Formula, Space group, System, Theory, Remark, Result
GaAlNP, P3m1, at 4.5 GPa, MS-B86bl, -, average volume per atom 15.2 Å^3/atom
ordered Mg0.2Zn0.8, I4/m, -, r2SCAN, -, ρλ product along [001] 8.205 10⁻¹⁶ Ω m²
CuIn2BiSe2, I-4m2, -, HSE06, -, average volume per atom 29.0 Å^3/atom
ordered In0.5Al0.25Ga0.25S, C2, -, MACE-MPA-0 (machine-learned potential), -, average volume per atom 26.7 Å^3/atom
YInSe2, R3m, -, HSE06, -, calculated Eg 1.13 eV
SrAuH3, R3m, -, r²SCAN+rVV10, -, average volume per atom 14.0 Å^3/atom
TaMo, Fd-3m, -, HSE06, -, average DOS within approximately ±0.2 eV of the Fermi level 0.656 states/eV per atom; average vF 7.394 10⁵ m/s
TiSn3S3Se5, P3m1, +0.8% uniaxial strain along [1-100], HSE06+D3(BJ), "doubtful: the cells may differ in a second way, such as a distortion that only some of them made, so their differences needn't come from the stated change", calculated Eg 1.02 eV
CdTa3B8, P6/mmm, -, r²SCAN+SOC, -, average DOS within approximately ±0.4 eV of the Fermi level 0.240 states/eV per atom
RbLiZnO2, C2/m, -, PBEsol, -, Debye temperature ΘD from the average sound velocity 357.2 K
ordered Cd0.25Hg0.75Te, I-42m, +6.75% shear strain between [001] and [110], PET-OMat-S (machine-learned potential), -, lowest ω_opt(Γ) (< 0 if imaginary) 19.32 cm⁻¹
TaWNb2C4, Pmm2, on the lattice of TaWMo2C4, r2SCAN, -, calculated Eg 0.00 eV
ZrNi2Si2, I4/mmm, +2.4% biaxial strain in the (001) plane, HISS, -, "average DOS within approximately ±0.2 eV of the Fermi level 0.312 states/eV per atom; E(ε) − E(0) 10.49 meV per atom; average in-plane normal stress (+ tensile, − compressive) 5.181 GPa"
CdV2Te4, C2/m, -, MACE-MPA-0 (machine-learned potential), -, formation energy from the elements -0.32 eV per atom
CaRhSi3, I4mm, -, rSCAN, -, average DOS within approximately ±0.2 eV of the Fermi level 0.367 states/eV per atom
2H-SnS2, P-3m1, -, CHGNet 0.3.0+D3(BJ) (machine-learned potential), -, lowest ω_opt(Γ) (< 0 if imaginary) 150.6 cm⁻¹